Calculated properties

compound  space group  case  method  V/N [Å³ per atom]
rhombohedral Hg2Cd3S3Se2  R3m  (0001) in-plane biaxial strain of -0.5%  PET-MAD-S 1.6+D3(BJ) (machine-learned potential)  26.5
trigonal ordered ReS1.5Te0.5  P3m1  -  vdW-DF-C09  18.7